{"formula": "Nb-Mn-Fe compound Nb₄MnFe₃", "sg": "Im3̄m, #229", "xc": "DFT (LDA)", "remark": "doubtful: it includes the strain energy of another functional's geometry", "NbMn–NbFe mixing energy (Pm3̄m endmembers as reference) [meV per atom]": 2.028}